Computed values

SiBr₃CH₃* → SiBr₂CH₃* + Br* on the Si-terminated Mo₅Si₃(110) surface
functional: rev-vdW-DF2
remark: DFT didn't follow the whole path
breaking Si-Br bond distance at the TS: 2.62 angstrom
ν‡ (magnitude of the imaginary frequency, fixed slab): 54 cm-1
q_ads(TS), net Bader charge: -0.27 e
ZPVE correction to the forward barrier height: -0.03 eV